Q: What does r2SCAN+rVV10 give for CdInSbTe in Pmn21?
A: The crystallographic density Dx is 5.71 g/cm3 and the energy of cohesion is 2.66 eV per atom.

Task: estimate the DFT (r2SCAN) result for ordered Hf0.5Ti0.5Si2 in Amm2.
Answer: crystallographic density Dx 6.17 g/cm3, energy of cohesion 5.50 eV per atom and N(EF) 0.188 per eV per atom

Q: What does DFT (r2SCAN) give for LaIr2Si in I41/amd?
A: The crystallographic density Dx is 12.07 g/cm3, the formation energy with respect to competing phases is -80 meV/atom, the energy of cohesion is 6.78 eV per atom and the N(EF) is 0.34 per eV per atom.

Q: What does r2SCAN+rVV10 give for K2ZrSnTe4 in Pbcm?
A: The crystallographic density Dx is 4.87 g/cm3 and the energy of cohesion is 3.66 eV per atom.

Q: What does DFT (r2SCAN) give for SrTa2N2 in R-3m?
A: The crystallographic density Dx is 11.06 g/cm3, the formation energy with respect to competing phases is 116 meV/atom, the energy of cohesion is 6.49 eV per atom and the N(EF) is 0.20 per eV per atom.

Q: What does DFT (r2SCAN) give for Lu2N in P-6m2?
A: The crystallographic density Dx is 10.97 g/cm3, the formation energy with respect to competing phases is 42 meV/atom, the energy of cohesion is 5.82 eV per atom and the N(EF) is 0.33 per eV per atom.

Q: What does r2SCAN+rVV10 give for Y2Mg2Si2Te in R-3m?
A: The crystallographic density Dx is 3.94 g/cm3, the formation energy with respect to competing phases is 22 meV/atom and the energy of cohesion is 4.34 eV per atom.

Task: estimate the DFT (r2SCAN) result for Ir2Pt2Ga3Ge4 in R-3m.
Answer: crystallographic density Dx 11.37 g/cm3, energy of cohesion 4.90 eV per atom and N(EF) 0.357 per eV per atom

Q: What does r2SCAN+rVV10 give for ordered W0.5Mo0.5O3 in P-6?
A: The crystallographic density Dx is 5.20 g/cm3, the formation energy with respect to competing phases is 97 meV/atom and the energy of cohesion is 6.05 eV per atom.

Q: What does r2SCAN+rVV10 give for NaCa6LaCd7As6Se6 in Pm?
A: The crystallographic density Dx is 5.11 g/cm3 and the energy of cohesion is 3.58 eV per atom.

Q: What does r2SCAN+rVV10 give for BeAl6As4Se4 in F-43m?
A: The crystallographic density Dx is 3.86 g/cm3, the formation energy with respect to competing phases is 15 meV/atom and the energy of cohesion is 4.07 eV per atom.

Task: estimate the DFT (r2SCAN) result for K2Zn3H8 in P21/c.
Answer: crystallographic density Dx 2.37 g/cm3, formation energy with respect to competing phases 14 meV/atom and energy of cohesion 2.08 eV per atom

Experimentally, CuMn2O4 (Fd-3m) has a density of 5.01 g/cm³.
Task: estimate the r2SCAN+U result for CuMn2O4 (copper manganite) in Imma.
Answer: crystallographic density Dx 5.37 g/cm3 and N(EF) 0.089 per eV per atom

As measured, Ni3Sn4 (C2/m) has a density of 8.65 g/cm³ (298 K).
Q: What does DFT (r2SCAN) give for Ni3Sn4 in C2/m?
A: The crystallographic density Dx is 8.71 g/cm3, the formation energy with respect to competing phases is 7 meV/atom, the energy of cohesion is 4.03 eV per atom and the N(EF) is 0.39 per eV per atom.

Task: estimate the DFT (r2SCAN) result for Ta3O7Br in Cmcm.
Answer: crystallographic density Dx 6.97 g/cm3, formation energy with respect to competing phases 17 meV/atom and energy of cohesion 6.96 eV per atom

Q: What does r2SCAN+rVV10 give for Hf3Te in P4/nmm?
A: The crystallographic density Dx is 11.56 g/cm3, the energy of cohesion is 6.03 eV per atom and the N(EF) is 0.857 per eV per atom.

Task: estimate the DFT (r2SCAN) result for AgAu2Sc2InO6 in C2/m.
Answer: crystallographic density Dx 7.86 g/cm3 and energy of cohesion 5.13 eV per atom

Q: What does DFT (r2SCAN) give for GdCu11(PO4)4 in Pm?
A: The crystallographic density Dx is 5.07 g/cm3, the formation energy with respect to competing phases is 160 meV/atom and the energy of cohesion is 4.77 eV per atom.

Task: estimate the DFT (r2SCAN) result for CsBa2ReO6 in P21/c.
Answer: crystallographic density Dx 6.29 g/cm3, formation energy with respect to competing phases 40 meV/atom and energy of cohesion 5.34 eV per atom

Q: What does r2SCAN+rVV10 give for FeZr4Ru3Te4 in I-42m?
A: The crystallographic density Dx is 8.52 g/cm3, the formation energy with respect to competing phases is 73 meV/atom and the energy of cohesion is 5.64 eV per atom.

Task: estimate the DFT (r2SCAN) result for MoReC in P63mc.
Answer: crystallographic density Dx 13.68 g/cm3, formation energy with respect to competing phases 122 meV/atom, energy of cohesion 6.92 eV per atom and N(EF) 0.73 per eV per atom

Task: estimate the hybrid DFT (HSE06) result for K3DySc2O6 in P63/mcm.
Answer: crystallographic density Dx 4.46 g/cm3 and formation energy with respect to competing phases 15 meV/atom

In experiments on Bi2Te3 (tellurobismuthite, R-3m), the density is 7.815 g/cm³.
Task: estimate the optB86b-vdW result for Bi2Te3 in P-3c1.
Answer: crystallographic density Dx 7.29 g/cm3 and formation energy with respect to competing phases 18 meV/atom

Q: What does r2SCAN+rVV10 give for Li4Zn2InSbS8 in C2?
A: The crystallographic density Dx is 3.19 g/cm3, the formation energy with respect to competing phases is 39 meV/atom and the energy of cohesion is 3.46 eV per atom.

As measured, GaAsO4 (hexagonal, P3121) has a density of 4.2 g/cm³ (calculated from X-ray cell).
Q: What does r2SCAN+rVV10 give for GaAsO4 (gallium arsenate) in P21/c (without spin polarization)?
A: The crystallographic density Dx is 4.90 g/cm3 and the energy of cohesion is 4.59 eV per atom.

Task: estimate the r2SCAN+rVV10 result for Mg3ZnTe4 in P-43m.
Answer: crystallographic density Dx 4.20 g/cm3, formation energy with respect to competing phases 15 meV/atom and energy of cohesion 3.03 eV per atom

Q: What does r2SCAN+U give for Ni8Cr2O11 in P-1?
A: The crystallographic density Dx is 6.24 g/cm3 and the formation energy with respect to competing phases is 28 meV/atom.

Task: estimate the r2SCAN+rVV10 result for Si4C4F in P-3m1.
Answer: crystallographic density Dx 3.11 g/cm3, formation energy with respect to competing phases 61 meV/atom and energy of cohesion 6.35 eV per atom

Task: estimate the DFT (r2SCAN) result for ordered In0.5Ga0.5F2 in Pnma.
Answer: crystallographic density Dx 4.33 g/cm3, formation energy with respect to competing phases 142 meV/atom and energy of cohesion 3.85 eV per atom

Task: estimate the r2SCAN+D4 result for CdTe3 in P-3m1.
Answer: crystallographic density Dx 6.04 g/cm3, formation energy with respect to competing phases 256 meV/atom and N(EF) 0.85 per eV per atom

Q: What does DFT (r2SCAN) give for NdCuO3 in R-3c?
A: The crystallographic density Dx is 7.61 g/cm3 and the formation energy with respect to competing phases is -3 meV/atom.

As measured, Cr (Im-3m) has a density of 7.19 g/cm³ (wrought metal) and a cohesive energy of 4.11 eV per atom (sublimation energy).
Q: What does DFT (r2SCAN) give for bcc chromium?
A: The crystallographic density Dx is 6.65 g/cm3, the energy of cohesion is 3.49 eV per atom and the N(EF) is 0.103 per eV per atom.